Simulation summary

According to GGA-PBEsol, diffusion of In in bulk bcc Mo (remark: the same calculation in r2SCAN missed its lab check) has a migration barrier of the pair of substitutional In and a vacancy on Mo sites of 1.52 eV.